Simulation summary

According to r2SCAN+U, cobalt pyroarsenate (Co2As2O7) [P3, no. 143] has a mean voltage with Li down to 1.5 V of 2.75 V, a capacity for Li down to 1.5 V of 371 mAh/g, a change of volume with Li down to 1.5 V of 13 % and a share of the capacity that fully reducing Co could supply of 76 %.
At the r2SCAN+U level, MnAlF7 [C2221] shows a mean voltage with Li down to 1.5 V of 3.38 V, a capacity for Li down to 1.5 V of 499 mAh/g and a change of volume with Li down to 1.5 V of 31 %.
According to DFT-r2SCAN, lead tetrafluoride (PbF4) [I4/mmm, no. 139] has a mean voltage with Li down to 1.5 V of 3.77 V, a capacity for Li down to 1.5 V of 379 mAh/g and a change of volume with Li down to 1.5 V of 29 %.
According to DFT-r2SCAN, Fe2P3O10Cl [Pc] has a mean voltage with Li down to 1.5 V of 2.73 V, a capacity for Li down to 1.5 V of 569 mAh/g, a change of volume with Li down to 1.5 V of 5 % and a share of the capacity that fully reducing Fe could supply of 71 %.
According to DFT-r2SCAN, BeMnF6 [Imm2, no. 44] has a mean voltage with Li down to 1.5 V of 3.16 V, a capacity for Li down to 1.5 V of 602 mAh/g and a change of volume with Li down to 1.5 V of 19 %.
According to DFT-r2SCAN, PbAlF7 [Imma, no. 74] has a mean voltage with Li down to 1.5 V of 3.83 V, a capacity for Li down to 1.5 V of 292 mAh/g and a change of volume with Li down to 1.5 V of 5 %.
At the DFT-r2SCAN level, LiMn2F9 [P321, no. 150] shows a mean voltage with Li down to 1.5 V of 3.03 V, a capacity for Li down to 1.5 V of 745 mAh/g and a change of volume with Li down to 1.5 V of 24 %.
According to DFT-r2SCAN, PbYF7 [P21, no. 4] has a mean voltage with Li down to 1.5 V of 3.76 V, a capacity for Li down to 1.5 V of 250 mAh/g and a change of volume with Li down to 1.5 V of 7 %.